At the r2SCAN level, Ca₃SnSe₄ in Pm-3m (remark: doubtful: the cell and its end members may not have kept one structure) shows an energy of mixing from SnSe and CaSe in the Fm-3m structure of 11.91 meV/atom.